Within r2SCAN, AlSiPN4 (space group R-3) is found to have a formation energy of -1.14 eV/atom.

Within r2SCAN, Tl2Ag2TeS (space group P21/m, No. 11) is found to have a bulk modulus of 38 GPa.

Within r2SCAN, a (101) slab of hafnium indium gallium carbide Hf4InGaC2 (space group Pmma, No. 51) is found to have a surface energy of 2.22 J/m2.

Within strained cells' levels (r2SCAN, without spin-orbit coupling), Cu2HgSiTe4 (space group Pmn21) (temperature: 600, bands: hse06, carriers: holes, doping: 19) is found to have a holes' deformation potential of 2.5 eV.

intermetallic YGaAl (space group P63/mmc, No. 194) was studied in PBEsol, where its volume equals 20.0 Å³/atom.

Within r2SCAN, a (001) slab of calcium iron arsenide CaFe2As2 (space group I4/mmm, No. 139) is found to have a surface energy of 0.61 J/m2.

Within r2SCAN, a (231) slab of yttrium tungsten carbide YW4C4 (space group I4/m, No. 87) is found to have a work function of 4.05 eV.

NH4Na2Tl3Be2InAlF14 (space group P1, No. 1) was studied in r2SCAN+rVV10, where its density equals 5.09 g/cm³, its energy above competing phases equals 32 meV/atom and its cohesive energy equals 4.30 eV/atom.

Within r2SCAN, a (100)-oriented intermetallic HfMo surface (space group Pm-3m, No. 221) is found to have a surface energy of 2.09 J/m2.

ZnIn3Pb3 (space group P4/nmm) was studied in r2SCAN, where its density equals 8.84 g/cm³, its energy above competing phases equals 24 meV/atom, its cohesive energy equals 2.43 eV/atom and its states at Fermi level equals 0.44 per eV per atom.

Lu3Ga2Al3O12 garnet was studied in r2SCAN, where its shear modulus equals 103 GPa and its Young's modulus equals 261 GPa.

the magnesium zirconium nitride MgZr2N3 (space group I41/amd, No. 141) was studied in r2SCAN, where its net magnetic moment equals 0.00 μB/atom.